LAK on r²SCAN geometries run on amorphous In-Ga-O with In:Ga = 1:5, O atom (bonded to 3 Ga; 2.71 Å from the defect) at interstitial H (charge +1; as a hydroxyl; nearest metals Ga at 2.4 Å, Ga at 2.6 Å, Ga at 2.7 Å, In at 2.8 Å and In at 2.9 Å) (remark: such values missed their lab check; a learned potential made the glass) finished: C_Q (e²qQ/h) of ¹⁷O = 4.45 MHz